a Si dangling bond (backed by two O and one Si) near the interface of SiO2 on Si0.75Ge0.25(110) strained to Si, 1.4 Å into the amorphous SiO2 from interface 1, total charge 0, reaction: Si• + H2 → Si-H + H / DFT-r2SCAN (remark: one path at one site in one model; the released atom ends up bonded, not free; only H's modes are counted; the same calculation in HSE06 missed its lab check) / zero-point correction to the forward barrier (with hydrogen) -0.109 eV / zero-point correction to the forward barrier (with deuterium) -0.077 eV / zero-point correction to the reverse barrier (with hydrogen) -0.131 eV / zero-point correction to the reverse barrier (with deuterium) -0.093 eV / zero-point correction to the reaction energy (with hydrogen) 0.022 eV / zero-point correction to the reaction energy (with deuterium) 0.016 eV
the gas-phase oxidative addition Ru(CH3)Cp(CO) + Si2H6 → Ru(SiH3)2(CH3)Cp(CO) / collision theory for hard spheres 5 Å across (remark: not checked against measurements; no saddle was found, and the real rate may be far lower; may be far slower at low pressure) / log10 of an upper bound on the rate constant in cm³ molecule⁻¹ s⁻¹ (100 °C, high-pressure limit) -9.5 / log10 of an upper bound on the rate constant in cm³ molecule⁻¹ s⁻¹ (200 °C, high-pressure limit) -9.4 / log10 of an upper bound on the rate constant in cm³ molecule⁻¹ s⁻¹ (300 °C, high-pressure limit) -9.4 / log10 of an upper bound on the rate constant in cm³ molecule⁻¹ s⁻¹ (400 °C, high-pressure limit) -9.4
gaseous MnF3⁺, cation of: manganese trifluoride / ωB97M-V//ωB97X-D3(BJ) / ground-state spin multiplicity 4
In-Ga-Zn oxide (amorphous, 3:1:1 metal atomic ratio), O vacancy holding one H (charge -1; with two electrons trapped on metals) / DFT-r2SCAN (remark: not checked against measurements; a learned potential made the glass; without the cell's charged background, about 0.2 eV higher per unit of positive charge; with the core hole its sign may differ; most sites may ionize in a larger cell; some sites include a lasting rearrangement of the glass; most sites are probably less stable than at charge +1) / initial-state O 1s binding-energy shift (averaged over the O within 4 Å of the defect, relative to the same atoms without it, mean over 9 sites) -0.08 eV / initial-state O 1s binding-energy shift (averaged over the O within 4 Å of the defect, relative to the same atoms without it, lowest of 9 sites) -0.18 eV / initial-state O 1s binding-energy shift (averaged over the O within 4 Å of the defect, relative to the same atoms without it, highest of 9 sites) 0.07 eV
amorphous InGaZnO4, O atom (neighbours Ga at 1.92 Å (which has 4 O), Ga at 1.94 Å (4 O), Zn at 1.99 Å (5 O), In at 2.28 Å (6 O); 2.47 Å from the defect) at an O vacancy (charge +2; the missing O was bonded to 2 In and 1 Ga; nearest metals Ga at 2.4 Å, In at 2.5 Å, In at 2.5 Å, Ga at 3.0 Å and Zn at 3.1 Å) / DFT-r2SCAN (remark: not checked against measurements; a learned potential made the glass; without the cell's charged background, about 0.2 eV higher per unit of positive charge; with the core hole its sign may differ) / initial-state O 1s binding-energy shift (relative to its element's mean in the defect-free film) 0.94 eV / initial-state O 1s binding-energy shift (relative to the same atom without the defect) 0.45 eV
bare TiN(100), Ru atom (in C5H5Ru; bonded to 5 C, and to N of the surface) of the adsorbed product of the step RuCp2 → Ru(C5H5)* + C5H5*, coverage 0.86 per nm² / r²SCAN ΔSCF on r²SCAN+rVV10 geometries (remark: not checked against measurements; the product may have lower forms; less sure for a transition metal in a compound) / core-level Ru 3d5/2 binding-energy shift (relative to Ru bonded to 10 C in gaseous RuCp2, after adding the adsorbate-free surface's work function) -3.47 eV / initial-state part of the Ru 3d5/2 shift (relative to Ru bonded to 10 C in gaseous RuCp2, after adding the adsorbate-free surface's work function) -0.42 eV / final-state (screening) part of the Ru 3d5/2 shift (relative to Ru bonded to 10 C in gaseous RuCp2, after adding the adsorbate-free surface's work function) -3.05 eV
amorphous SiO2 with 4.1 OH per nm², reaction O-H* + HfCl4 → O-HfCl3* + HCl at a full inhibitor layer of methanesulfonic acid (bound by MeSO3H + OH* → CH3SO3* + H2O; 3.4 per nm²), less one molecule per cell,, 1.45 nm² cell / r²SCAN+rVV10 (remark: not checked against measurements; one patch of a glass that a learned potential made; the slab has a lower form) / transition-state energy (relative to the separated reactants) -0.36 eV / activation barrier (from the adsorbed state) 0.88 eV / shift of the transition-state energy by the inhibitor (inhibited less uninhibited surface, each at its best site) 0.37 eV / reaction energy (from the separated reactants to the adsorbed products) -0.54 eV / reaction energy (from the separated reactants to the separated products) -0.46 eV
W-doped Ru(101̄0) (one substitutional dopant, site 4.6 Å below the surface) / RPBE on rescaled rev-vdW-DF2 geometries (remark: the same calculation in rev-vdW-DF2 missed its lab check on pure metals) / substitution energy (W taken from solid W, Ru returned to solid Ru) -0.24 eV
gas-phase formation of TiHBr₃ and SiH₃SiH₂Br from TiBr₄ and Si₂H₆ via ligand exchange / CCSD(T)//ωB97X-D3(BJ) (remark: not checked against measurements) / reaction enthalpy at 298 K 95.9 kJ/mol
Cl on O's site in amorphous In-Ga-Zn oxide (In:Ga:Zn = 5:1:3), at an O site originally bonded to Ga at 1.88 Å, In at 2.16 Å, In at 2.18 Å, In at 2.23 Å, Fermi level at the conduction band minimum, against ½Cl2 and ½O2 / DFT-r2SCAN (remark: a learned potential made the glass; not checked against measurements; one site in one model) / formation energy (charge +1) 2.40 eV
cobalt [No. 225], freestanding NW (wire axis ∥ [110], D = 0.46 nm), 4 atoms/cell / DFT-PBEsol (remark: this method missed its lab check on elements' work functions) / work function 4.37 eV
bare W(110) slab, reaction HfCp(NMe2)3 → C11H22HfN3* + H* (by C-H scission; HfCp(NMe2)3 = (cyclopentadienyl)tris(dimethylamido)hafnium) at a full inhibitor layer of trimethoxy(phenyl)silane (bound by SiPh(OMe)3 → SiC9H13O3* + ½ H2; 1.3 per nm²), less one molecule per cell,, 10 Pa gas pressure, 1.48 nm² cell / transition-state theory on r²SCAN+rVV10 (remark: not checked against measurements; a spectator ligand has slipped on or left its metal; an unconfirmed saddle; assumes that the H is carried off; with estimated vibrations) / log10 of the net rate per site in s⁻¹, ignoring competing reactions (150 °C) 4.1 / log10 of the net rate per site in s⁻¹, ignoring competing reactions (250 °C) 4.1 / log10 of the net rate per site in s⁻¹, ignoring competing reactions (350 °C) 4.0
acetic acid adsorbed on GaN(0001), with OH on three in four of the top Ga atoms and H2O on the rest, intact molecule, surface coverage 0.95 nm^-2 / ωB97M-V//r²SCAN+rVV10 (remark: not checked against measurements; the slab has an unscreened polarization field; the surface is metastable, as it has a lower form) / adsorption energy (negative if bound) -0.78 eV
Zr in place of one Rh atom in the top plane of the Rh(111) surface / rev-vdW-DF2 (remark: this method missed its lab check on pure metals) / substitution energy (Zr taken from solid Zr, Rh returned to solid Rh) -2.56 eV / segregation energy (from the like site 4.3 Å deep, negative if this site is favored) -0.44 eV
the reaction IrCp(CO)* → Ir(CO)* + (Cp)* on Ir(211) / RPBE//rev-vdW-DF2 (remark: this method puts whole depositions too far uphill) / reaction energy (each species adsorbed separately) -0.60 eV
gas-phase reaction Al(N(CH3)2)2(acac) → Al(CH3C(O)CHC(CH2)O)(N(CH3)2) + HN(CH3)2, acac: acetylacetonate / optB88-vdW//PBE0-D3(BJ) (remark: not checked against measurements) / reaction enthalpy at 298 K 180.5 kJ/mol